wurtzite GaN, complex of a Zn substitutional on Ga and a N-site vacancy, charge +1, spin 1/2, about Cs symmetry, nucleus: Ga with 4 N at 1.93 to 1.99 Å, 6.24 Å from the atom with the most spin by HSE06 (remark: this charge is never the stable one; rough, as it's sensitive to the k-mesh; the isotropic part lacks core polarization) => ⁶⁹Ga isotropic hyperfine coupling 23.2 MHz, axial hyperfine coupling constant b of ⁶⁹Ga (with A∥ = a + 2b) 1.15 MHz